{"formula": "KTl2CuO2", "sg": "Pnnm", "case": "metal: Li, role: anode", "xc": "r2SCAN+rVV10", "mean voltage with Li down to 0.05 V [V]": 0.71, "capacity for Li down to 0.05 V [mAh/g]": 625, "change of volume with Li down to 0.05 V [%]": 148}